Computed values

Br6Co2Sn (No. 107)
functional: r²SCAN+rVV10
enthalpy of formation: -0.53 eV per atom

FeNZr2 (No. 194), double counting: fixed, bands: pbesol, kelvin: 600
functional: PBEsol+DMFT at 600 K with a fixed double counting, paramagnetic
charge gap of the paramagnetic DMFT solution: 0.0 eV
DMFT quasiparticle mass enhancement m*/mb: 2.17
Sommerfeld coefficient γ per formula unit from DMFT: 11.1 mJ/(mol K²)
largest long-time local moment (z component, paramagnetic DMFT): 0.89 μB
largest instantaneous local magnetic moment along one axis from DMFT: 1.98 μB

Be2W (No. 191)
functional: DFT-r2SCAN
bulk elastic modulus: 217 GPa

MgBeSiO4 (Pc)
functional: DFT-r2SCAN
bulk elastic modulus: 112 GPa

As2BaMn2 (No. 139)
functional: DFT-HSE06
calculated minimum direct band gap: 1.33 eV

O5Sb2 (No. 15)
functional: DFT-r2SCAN
bulk elastic modulus: 151 GPa

Mn2S5SiZn (No. 5)
functional: r²SCAN+rVV10
magnetic moment: 0.00 μB/atom

Ga6Se (No. 164)
functional: DFT-r2SCAN
atomic volume: 21.2 A^3/atom

InO4W (No. 12)
functional: DFT-r2SCAN
enthalpy of formation: -2.05 eV per atom

antifluorite Li2Se (Fm-3m), element: Li
functional: DFT-r2SCAN
partial atomic volume of the most easily extracted lithium atom: 0.7 Å3
M_tot(cell with one Li atom removed) − M_tot(pristine cell): 0.00 μB

Ba2MgMoO6 (Fm-3m)
functional: DFT-r2SCAN
modulus of elasticity in shear: 82 GPa
Young's modulus E: 204 GPa

CuF6Fe(01-12) surface (No. 155)
functional: r²SCAN+U
surface energy: 0.95 J/m^2

CCuSr (No. 1)
functional: DFT-r2SCAN
mass per unit volume: 5.04 g/cm³
E_compound − E_competing phases: 41 meV/atom
E_coh: 4.52 eV per atom
density of states at the Fermi level: 0.20 per eV per atom

Y2C (P-3m1)
functional: DFT-r2SCAN
maximum local moment m_max: 0.07 μB
μ_0M_s: 0.00 T
abs((N_↑ − N_↓)/(N_↑ + N_↓)) at EF: 0.00 %

Gd4O5 (No. 5)
functional: DFT-r2SCAN
calculated energy gap: 0.00 eV

γ-GaSe (No. 160)
functional: r²SCAN+rVV10
enthalpy of formation: -0.68 eV per atom
measured: GaSe (phase not stated): formation enthalpy = -145 kJ/mol (single crystal, 298.15 K, combustion and synthesis calorimetry)

CMn2Re2 (No. 164)
functional: DFT-r2SCAN
maximum local moment m_max: 2.42 μB
μ_0M_s: 0.00 T
abs((N_↑ − N_↓)/(N_↑ + N_↓)) at EF: 0.00 %
energy of the lowest non-ferromagnetic order relative to the ferromagnetic state: -13.3 meV per magnetic atom

BeSO4 (I-4)
functional: diffusion Monte Carlo on cohesion (with LDA's fixed nodes)
diffusion Monte Carlo cohesive energy: 4.86 eV per atom

Sc2Te5V (No. 12)
functional: HSE06+D3
mass per unit volume: 6.00 g/cm³

fcc CoH
functional: DFT-r2SCAN
calculated energy gap: 0.22 eV

Ca4TiSi4O14·5H2O (No. 1)
functional: r²SCAN+rVV10
mass per unit volume: 2.80 g/cm³
E_compound − E_competing phases: 47 meV/atom
E_coh: 5.31 eV per atom

ZnBeTe2 (Pna21)
functional: r²SCAN+rVV10
magnetic moment: 0.00 μB/atom

MgAlZrN3 (Cmcm)
functional: the learned potential PET-MAD, at its own relaxed structure and not DFT's
MLIP-relaxed volume: 12.97 A^3/atom
MLFF-predicted E_form after MLFF relaxation: -1.131 eV per atom
energy relative to competing phases from a machine-learning potential at its own optimized geometries: 500 meV/atom

Ta2Mn3Fe (Amm2)
functional: DFT-r2SCAN
magnetic moment: 0.35 μB/atom